First-principles data

Compound, Space group, System, Functional, Remark, Result
MgB2F8, C2/m, -, DFT (r2SCAN), doubtful: it includes the strain energy of another functional's geometry, formation energy -3.3 eV/atom
SrCaAl₄O₈, Imm2, "Alᵢ (q = 0) center, supercell of 42 atoms", hybrid DFT (HSE06), -, largest shift of a host atom 0.960 Å
RhCo₄, I4/mmm, -, BEEF-vdW, doubtful: it includes the strain energy of another functional's geometry, formation energy 0.1 eV/atom
Zn8SSe7, P3m1, "neutral Se vacancy (site 7 of 7), 48-atom cell", DD-RSH-CAM, -, calculated widest gap near the Fermi level 2.974 eV; calculated gap between filled and empty levels 2.974 eV